Computed values

Task: estimate the r²SCAN+rVV10 result for C26H10F2N4S2 (space group P-1, #2).
Answer: band gap pressure coefficient -2.3 meV/GPa, calculated band-gap deformation potential dE_g/d ln V 0.03 eV, calculated direct band gap deformation potential ∂Eg,dir/∂ln V -0.09 eV and B 13.8 GPa

Task: estimate the r2SCAN result for O7 Sc3 Ta1 (space group Cmcm, #63).
Answer: band gap pressure coefficient -13.8 meV/GPa, calculated band-gap deformation potential dE_g/d ln V 2.58 eV, calculated direct band gap deformation potential ∂Eg,dir/∂ln V 2.58 eV and B 187 GPa

Task: estimate the r²SCAN+U result for perovskite NaFeF3.
Answer: band gap pressure coefficient 29.7 meV/GPa, calculated band-gap deformation potential dE_g/d ln V -2.09 eV, calculated direct band gap deformation potential ∂Eg,dir/∂ln V -2.09 eV, volume scaling exponent of the magnetic moment 0.04 and B 70.3 GPa

Q: What does r2SCAN give for Sr2BN2Br (space group R-3m)?
A: The band gap pressure coefficient is 60.1 meV/GPa, the calculated band-gap deformation potential dE_g/d ln V is -2.94 eV, the calculated direct band gap deformation potential ∂Eg,dir/∂ln V is -3.97 eV and the B is 49.0 GPa.

Q: What does r2SCAN give for O6 Sr3 W1 (space group R-3, #148)?
A: The band gap pressure coefficient is 17.3 meV/GPa, the calculated band-gap deformation potential dE_g/d ln V is -1.78 eV, the calculated direct band gap deformation potential ∂Eg,dir/∂ln V is -1.78 eV and the B is 103 GPa.

Q: What does r²SCAN+rVV10 give for Ba8 Bi4 H2 O1 (space group I4/mmm, #139)?
A: The band gap pressure coefficient is -47.9 meV/GPa, the calculated band-gap deformation potential dE_g/d ln V is 1.64 eV, the calculated direct band gap deformation potential ∂Eg,dir/∂ln V is 1.64 eV and the B is 34.4 GPa.

Task: estimate the r2SCAN result for Ac3 Au1 O6 (space group P2/m, #10).
Answer: band gap pressure coefficient 21.0 meV/GPa, calculated band-gap deformation potential dE_g/d ln V -2.30 eV, calculated direct band gap deformation potential ∂Eg,dir/∂ln V -3.14 eV and B 110 GPa

Q: What does r2SCAN give for Cu2MgSnSe4 (space group I-42m)?
A: The band gap pressure coefficient is 45.0 meV/GPa, the calculated band-gap deformation potential dE_g/d ln V is -2.68 eV, the calculated direct band gap deformation potential ∂Eg,dir/∂ln V is -2.68 eV and the B is 59.5 GPa.

Task: estimate the r2SCAN result for As2 O7 Pt2 (space group Fd-3m, #227).
Answer: band gap pressure coefficient 0.2 meV/GPa, calculated band-gap deformation potential dE_g/d ln V -0.03 eV, calculated direct band gap deformation potential ∂Eg,dir/∂ln V 0.16 eV and B 208 GPa

Q: What does r²SCAN+rVV10 give for C2H8NCl (space group P21/m)?
A: The band gap pressure coefficient is 199 meV/GPa, the calculated band-gap deformation potential dE_g/d ln V is -2.95 eV, the calculated direct band gap deformation potential ∂Eg,dir/∂ln V is -2.91 eV and the B is 14.8 GPa.

Q: What does r2SCAN give for F6 K1 P1 (space group R-3, #148)?
A: The band gap pressure coefficient is 198 meV/GPa, the calculated band-gap deformation potential dE_g/d ln V is -4.32 eV, the calculated direct band gap deformation potential ∂Eg,dir/∂ln V is -4.32 eV and the B is 21.8 GPa.
As measured, F6 K1 P1 (phase not stated) has a bulk modulus of 15 GPa.

Task: estimate the r²SCAN+U result for Cr2 Cu1 O6 (space group P-1, #2).
Answer: band gap pressure coefficient 22.5 meV/GPa, calculated band-gap deformation potential dE_g/d ln V -1.00 eV, calculated direct band gap deformation potential ∂Eg,dir/∂ln V 0.04 eV, volume scaling exponent of the magnetic moment 0.13 and B 44.2 GPa

Task: estimate the r²SCAN+U result for Ba1 Mn1 O8 V2 (space group C2/m, #12).
Answer: band gap pressure coefficient 45.1 meV/GPa, calculated band-gap deformation potential dE_g/d ln V -2.23 eV, calculated direct band gap deformation potential ∂Eg,dir/∂ln V -2.32 eV, volume scaling exponent of the magnetic moment 0.04 and B 49.5 GPa

Q: What does r²SCAN+rVV10 give for C8H10 (space group P21/c, #14)?
A: The band gap pressure coefficient is -164 meV/GPa, the calculated band-gap deformation potential dE_g/d ln V is 1.59 eV, the calculated direct band gap deformation potential ∂Eg,dir/∂ln V is 1.62 eV and the B is 9.7 GPa.

Task: estimate the r²SCAN+rVV10 result for alpha-V2O5.
Answer: band gap pressure coefficient -92.0 meV/GPa, calculated band-gap deformation potential dE_g/d ln V 4.40 eV, calculated direct band gap deformation potential ∂Eg,dir/∂ln V 2.40 eV and B 47.8 GPa
Experimentally, V2O5 (Pmmn) has a bulk modulus of 50 GPa.

Q: What does r²SCAN+rVV10 give for As1 K3 (space group P63/mmc, #194)?
A: The band gap pressure coefficient is 88.9 meV/GPa, the calculated band-gap deformation potential dE_g/d ln V is -1.38 eV, the calculated direct band gap deformation potential ∂Eg,dir/∂ln V is -1.72 eV and the B is 15.5 GPa.

Q: What does r2SCAN give for BaZn3(BO3)2F2 (space group P-3)?
A: The band gap pressure coefficient is 58.1 meV/GPa, the calculated band-gap deformation potential dE_g/d ln V is -4.58 eV, the calculated direct band gap deformation potential ∂Eg,dir/∂ln V is -3.56 eV and the B is 78.8 GPa.

Task: estimate the r²SCAN+U result for KMnCl3 (space group P4/mbm).
Answer: band gap pressure coefficient -28.4 meV/GPa, calculated band-gap deformation potential dE_g/d ln V 0.97 eV, calculated direct band gap deformation potential ∂Eg,dir/∂ln V 1.51 eV, volume scaling exponent of the magnetic moment 0.09 and B 34.2 GPa

Task: estimate the r2SCAN result for Ge3 O8 Zn2 (space group P4332, #212).
Answer: band gap pressure coefficient 41.1 meV/GPa, calculated band-gap deformation potential dE_g/d ln V -6.69 eV, calculated direct band gap deformation potential ∂Eg,dir/∂ln V -7.06 eV and B 163 GPa

Task: estimate the r2SCAN result for Ag1 Cu1 F4 (space group C2/c, #15).
Answer: band gap pressure coefficient -35.6 meV/GPa, calculated band-gap deformation potential dE_g/d ln V 2.09 eV, calculated direct band gap deformation potential ∂Eg,dir/∂ln V 0.60 eV and B 58.8 GPa

Q: What does r2SCAN give for H6 Ir1 Y1 (space group R-3m, #166)?
A: The band gap pressure coefficient is -15.9 meV/GPa, the calculated band-gap deformation potential dE_g/d ln V is 1.36 eV, the calculated direct band gap deformation potential ∂Eg,dir/∂ln V is -0.67 eV and the B is 85.5 GPa.

Q: What does r2SCAN give for Gd1 K1 Na1 O5 Ta1 (space group P4/nmm, #129)?
A: The band gap pressure coefficient is 2.8 meV/GPa, the calculated band-gap deformation potential dE_g/d ln V is -0.24 eV, the calculated direct band gap deformation potential ∂Eg,dir/∂ln V is -0.25 eV, the volume scaling exponent of the magnetic moment is 0.02 and the B is 84.7 GPa.

Task: estimate the r²SCAN+U result for F7 O5 V4 (space group P1, #1).
Answer: band gap pressure coefficient -20.1 meV/GPa, calculated band-gap deformation potential dE_g/d ln V 0.57 eV, calculated direct band gap deformation potential ∂Eg,dir/∂ln V 0.54 eV, volume scaling exponent of the magnetic moment 0.14 and B 28.6 GPa

Task: estimate the r2SCAN result for Cl1 Gd1 Mo1 O4 (space group C2/m, #12).
Answer: band gap pressure coefficient 1.2 meV/GPa, calculated band-gap deformation potential dE_g/d ln V -0.09 eV, calculated direct band gap deformation potential ∂Eg,dir/∂ln V -0.84 eV, volume scaling exponent of the magnetic moment 0.01 and B 74.8 GPa

Task: estimate the r2SCAN result for Na6VH8 (space group Fm-3m).
Answer: band gap pressure coefficient 39.7 meV/GPa, calculated band-gap deformation potential dE_g/d ln V -1.08 eV, calculated direct band gap deformation potential ∂Eg,dir/∂ln V -1.08 eV, volume scaling exponent of the magnetic moment 0.02 and B 27.2 GPa

Task: estimate the r2SCAN result for O8 Si1 Sn6 (space group F-43m, #216).
Answer: band gap pressure coefficient -120 meV/GPa, calculated band-gap deformation potential dE_g/d ln V 5.11 eV, calculated direct band gap deformation potential ∂Eg,dir/∂ln V 4.90 eV and B 42.5 GPa

Task: estimate the r²SCAN+U result for H3 Ni1 O7 S1 Y1 (space group Pnma, #62).
Answer: band gap pressure coefficient -26.5 meV/GPa, calculated band-gap deformation potential dE_g/d ln V 2.15 eV, calculated direct band gap deformation potential ∂Eg,dir/∂ln V 2.09 eV, volume scaling exponent of the magnetic moment 0.01 and B 81.0 GPa

Q: What does r2SCAN give for Ga1 In3 O6 (space group Ia-3, #206)?
A: The band gap pressure coefficient is 32.4 meV/GPa, the calculated band-gap deformation potential dE_g/d ln V is -5.73 eV, the calculated direct band gap deformation potential ∂Eg,dir/∂ln V is -5.85 eV and the B is 177 GPa.

Task: estimate the r²SCAN+rVV10 result for Si1 Te2 (space group P21/c, #14).
Answer: band gap pressure coefficient -241 meV/GPa, calculated band-gap deformation potential dE_g/d ln V 3.35 eV, calculated direct band gap deformation potential ∂Eg,dir/∂ln V 1.44 eV and B 13.9 GPa

Q: What does r²SCAN+rVV10 give for Al1 I4 Li1 (space group I-4, #82)?
A: The band gap pressure coefficient is -178 meV/GPa, the calculated band-gap deformation potential dE_g/d ln V is 1.69 eV, the calculated direct band gap deformation potential ∂Eg,dir/∂ln V is 1.29 eV and the B is 9.5 GPa.

Q: What does r2SCAN give for cubic HfW2O8?
A: The band gap pressure coefficient is 12.4 meV/GPa, the calculated band-gap deformation potential dE_g/d ln V is -1.28 eV, the calculated direct band gap deformation potential ∂Eg,dir/∂ln V is -1.42 eV and the B is 103 GPa.
Measurements on HfW2O8 (P213) find a bulk modulus of 69 GPa (α, 298 K).

Q: What does r2SCAN give for B1 Cu1 O2 (space group I-42d, #122)?
A: The band gap pressure coefficient is 18.8 meV/GPa, the calculated band-gap deformation potential dE_g/d ln V is -4.25 eV, the calculated direct band gap deformation potential ∂Eg,dir/∂ln V is -4.61 eV and the B is 226 GPa.